Calculations on CoCu2 (space group I4/mmm) with EAM (force field) yield an incompressibility of 129 GPa. With GGA-PBEsol, we obtain for Na4NiPtSe4 (space group Cm) an incompressibility of 36 GPa. Calculations on InAl4As2Sb3 (space group Cm) with SevenNet-0+D3(BJ) (machine-learned potential) yield an incompressibility of 57 GPa. Calculations on Bi2Sb4Se9 (space group P-1) with PET-OMat-S+D3(BJ) (machine-learned potential) yield an incompressibility of 37 GPa. With PET-OMat-S (machine-learned potential), we obtain for Ti4VGa3 (space group I4/mcm) an incompressibility of 120 GPa. With r²SCAN, we obtain for PbAlO3 (space group Pm-3m) an incompressibility of 160 GPa. With SevenNet-l3i5+D3(BJ) (machine-learned potential), we obtain for Rb2PtC6N6 (space group P-31m) an incompressibility of 16 GPa. Calculations on CdZn2SSe2 (space group Cm) with r²SCAN yield an incompressibility of 64 GPa.